First-principles data

Q: What does r2SCAN+rVV10 give for K2PtCl6-type rubidium hexachlorozirconate?
A: The shear modulus is 10 GPa and the Young's modulus is 24 GPa.

Task: estimate the r2SCAN+rVV10 result for vacancy-ordered double perovskite rubidium hexachlorotitanate(IV).
Answer: shear modulus 10 GPa and Young's modulus 26 GPa

Task: estimate the r2SCAN+rVV10 result for Rb$_2$TiBr$_6$ (rubidium hexabromotitanate(IV)) (Fm-3m).
Answer: shear modulus 9 GPa and Young's modulus 23 GPa